First-principles data

HSE06 on r2SCAN geometries run on amorphous In-Zn mixed oxide with a molar In-to-Zn ratio of 1:1, Zn atom (bonded to 4 O; 3.90 Å from the defect) at an O vacancy (charge +2; the missing O was bonded to 3 In; nearest metals In at 1.9 Å, In at 2.1 Å, In at 2.6 Å, Zn at 2.9 Å and Zn at 3.3 Å) (remark: such values missed their lab check; a learned potential made the glass) finished: ⁶⁷Zn NMR quadrupolar coupling parameter C_Q = 10.1 MHz
PBEsol run on Ruddlesden-Popper Ba2TiO4, stress-free, space group Cmcm, the ideal Ruddlesden-Popper cell's axes a ≤ b (remark: functionals give different space groups) finished: unit-cell dimension a = 3.986 angstrom, b lattice parameter = 3.986 angstrom, length of lattice vector c = 13.200 angstrom, V/f.u. = 104.85 Å^3
scalar-relativistic MP2 run on Li–Tc pair (neutral atoms, isolated), lowest state found, referenced to the free atoms (remark: not checked against measurements; less sure, as one determinant describes the pair poorly) finished: interaction energy at a separation of 2.2 Å = -0.255 eV
LDA run on polar orthorhombic (Pca21) HfO2 with Sm on 12.5% of the cation sites and compensating vacancies on 3.12% of the O sites, stress-free, one quasi-random Hf28Sm4O62 cell, single domain, axis 1 the long one and 3 along the polarization as counted from fluorite (remark: not checked against measurements) finished: elastic stiffness constant C11 = 349 GPa, elastic stiffness constant C22 = 384 GPa, elastic stiffness constant C33 = 384 GPa, elastic stiffness constant C23 = 140 GPa, elastic stiffness constant C13 = 130 GPa, elastic stiffness constant C12 = 158 GPa
r²SCAN run on Ni₂Ga in P6₃/mmc, r²SCAN geometry (remark: the lattice has imaginary phonons at 295 K in one or more functionals) finished: ρ₀λ product along a (constant mean free path approximation) = 9.40 ×10⁻¹⁶ Ω m², resistivity–mean free path product for transport along c, constant-λ approximation = 23.7 ×10⁻¹⁶ Ω m², ρλ product (constant mean free path, from the direction-averaged conductivity) = 11.8 ×10⁻¹⁶ Ω m²
r2SCAN+rVV10 run on one HF molecule on free-standing monolayer h-BN with a divacancy, dissociated and chemisorbed (remark: bonds of the sheet break open; one such state, which may not be the lowest) finished: center-of-mass height h_COM measured from the sheet midplane = 0.01 angstrom, in-plane distance from the molecule's centre of mass to the defect centre = 0.76 angstrom, Bader charge of the molecule's atoms together = -0.31 e, nearest H–N distance (H in the molecule, N in the sheet) = 1.07 angstrom, nearest F–B distance (F in the molecule, B in the sheet) = 1.49 angstrom, F-H distance between the molecule's formerly bonded atoms = 2.044 Å
PBEsol ΔSCF on r2SCAN+rVV10 geometries run on clean RuAl(110) slab, surface Ru atom (bonded to H, 6 Al and 4 Ru; level with the adsorbate-free surface's top heavy atom) beside intact adsorbed HfCp(NMe2)3, θ = 1.00 nm⁻² (remark: its lab check passed, but had no case like this; partly dissociated, with a bond stretched by over 18%; its calibration, in a metal, may not carry over; at best metastable, as a reacted form is lower) finished: Ru 3d5/2 binding energy (referenced to the Fermi level, calibrated to one measured line) = 278.55 eV
harmonic transition-state theory on r2SCAN+rVV10//rev-vdW-DF2 run on reaction Ni(tmeda)(CH3)Cl* + H* → Ni(tmeda)Cl* + CH4* on Al/Ni-terminated NiAl(110), tmeda: tetramethylethylenediamine (remark: the same calculation in rev-vdW-DF2 missed its lab check on barriers; a bond is so stretched that an adsorbate may be little more than its pieces; a lower minimum lies just before the saddle) finished: log10 of the forward rate constant in s⁻¹ at 200 °C, per site at unit coverages = 11.1, log10 of the forward rate constant in s⁻¹ at 300 °C, per site at unit coverages = 11.3, log10 of the forward rate constant in s⁻¹ at 400 °C, per site at unit coverages = 11.5
r2SCAN on r2SCAN+rVV10 geometries run on amorphous CaMgSi2O6, reaction Ca-O + H2O → Ca-OH + H-O of one molecule with one Ca-O bond, at one 2.27 Å bond picked as typical, with the attacked Ca bonded to 6 O, and the leaving O to 1 Si and 2 Ca at angles of 117° and 135° to the bond (remark: not checked against measurements; a learned potential made the glass; other bonds change too; the search is unsure in glasses with a metal) finished: energy of the pre-reaction complex relative to the gas-phase molecule and the bare glass = -0.52 eV
HSE06 run on α-Al2O3 in R-3c, Sb on Al's site, charge +2 finished: d_Sb–O (3 nearest O) = 1.92 angstrom, radial force constant kr between Sb and each of its 3 nearest O neighbours = 18.9 eV/Å², d(Sb–O) for the 4th–6th nearest O atoms = 1.99 angstrom, k_stretch(Sb–O) for the 4th–6th nearest O = 11.4 eV/Å²
PBEsol run on wurtzite AlN with 18.8% Ca on the cation sublattice compensated by V_N on 6.25% of N sites, zero stress, one Al₃₉Ca₉N₄₅ special quasirandom structure (SQS), single-domain (remark: the same calculation in r2SCAN+rVV10 missed its lab check) finished: piezoelectric coefficient d33 = 10.3 pm/V, piezoelectric coefficient d31 = -3.9 pm/V, piezoelectric coefficient d15 = -3.8 pm/V, d33,f (clamped film, along c) = 6.69 pm/V
r2SCAN + Boltzmann transport with a constant mean free path run on D024 TiPd₃ in P6₃/mmc, r²SCAN geometry (remark: not checked against measurements) finished: transverse Lorentz-force magnetoresistance Δρ/ρ (mean over three axes, B × MFP = 100 T nm) = 0.72 %, transverse Lorentz-force magnetoresistance Δρ/ρ (mean over three axes, B × MFP = 1000 T nm) = 37 %, ordinary (orbital) longitudinal magnetoresistance averaged over three axes at a field–mean-free-path product of 100 T nm = 0.16 %, ordinary (orbital) longitudinal magnetoresistance averaged over three axes at a field–mean-free-path product of 1000 T nm = 5.9 %